| compound | space group | theory | electron effective mass [m_0] |
|---|---|---|---|
| Mn4P2O9 | Pnma, orthorhombic | DFT-r2SCAN | 0.50 |